Calculations on the reaction Ru(C2H5)Cp(CO)2* + H* → Ru(C2H5)(CO)2* + CpH* on Ru(10-15) precovered with 11.8 H per nm² (supercell area of 1.69 nm²) with r2SCAN+rVV10//rev-vdW-DF2 (remark: the same calculation in rev-vdW-DF2 missed its lab check on clean surfaces' barriers; only an estimate, as no saddle converged; it binds differently on the clean surface; the clean surface's cell may differ in width; the clean surface's value is doubtful) yield an energy of the transition state less that on the clean surface, both relative to the gas of 2.77 eV. Calculations on the reaction Rh(MeCp)(chd)* → Rh(chd)* + (MeCp)* on Rh(111) precovered with 7.6 O per nm² (1.57 nm² cell, chd: 1,3-cyclohexadiene) with optB88-vdW//rev-vdW-DF2 (remark: the same calculation in rev-vdW-DF2 missed its lab check on clean surfaces' barriers; the layer has a lower arrangement that the search missed; the search may have missed a lower arrangement of the layer; the clean surface's value is doubtful; it binds differently on the clean surface) yield an energy of the transition state less that on the clean surface, both relative to the gas of 0.57 eV.